Ag2In2SeS3 [C2] by r2SCAN → crystal density 5.07 g/cm^3, energy relative to competing phases 2 meV atom⁻¹, crystal binding energy relative to isolated atoms 3.31 eV atom⁻¹
La2TeBr2 [R-3m, No. 166] by r2SCAN+rVV10 → E_form -1.95 eV atom⁻¹
(110)-oriented Pd2Co surface [Immm, No. 71] by r2SCAN → WF 4.85 eV
Ti4ScN5 [I4/m, No. 87] by r2SCAN → cell volume per atom 9.8 Å3/atom
Ag2BeSiTe4 [I-42m] by HSE06 → calculated band gap 0.88 eV
Ti5Fe11O24 [P1, No. 1] by Meep, on r2SCAN+U with the gap of HSE06 → wire grid polarizer contrast ratio at 248 nm 25.0 dB, WGP transmission T (λ = 248 nm) 49 %
cubic BaCl2 [Fm-3m] by r2SCAN+rVV10 → E_form -3.01 eV atom⁻¹ [experiment: BaCl2 (Pnma): formation enthalpy = -860 kJ/mol (standard enthalpy, from Born-Haber cycle data)]
GaTi3C2 MAX phase by r2SCAN → crystal density 5.26 g/cm^3, energy relative to competing phases -9 meV atom⁻¹, crystal binding energy relative to isolated atoms 6.27 eV atom⁻¹, N(E_F) 0.28 per eV per atom